Calculated properties

Within TASK, a Si vacancy near the interface of SiO2 on 4H-SiC(11-20) (0.7 Å into the 4H-SiC from interface 1, at a site bonded to 3 C + 1 O) (remark: one site in one model; not converged with the cell's size; the same calculation in HSE06 missed its lab check) is found to have an effective U for charge state -3 of 0.87 eV.